Calculations on Au4ScV (space group P4/mmm) with PET-OMat-S (machine-learned potential) yield a formation energy from the elements of -0.4 eV per atom.
Calculations on the (010) face of BaITe (space group Immm) (16.2 Å slab) with HSE06 hybrid DFT yield an E_vac − E_CBM of 3.3 eV.
Calculations on the (100) face of MoRu6 (space group C2/m) (8.4 Å slab) with PET-MAD-S 1.6 (machine-learned potential) yield an E_surf of 3.1 J m⁻².
With HISS+SOC, we obtain for the (100) face of Au3Zr (space group Pmmn) (9.6 Å slab) (remark: doubtful: it includes the strain energy of another functional's geometry) an E_surf of 1.5 J m⁻².